We ran GW (G₀W₀@r²SCAN) on C2F3N (space group P2_1/c, no. 14) (at a pressure of 1.5 GPa) and found that its calculated energy gap is 11.9 eV.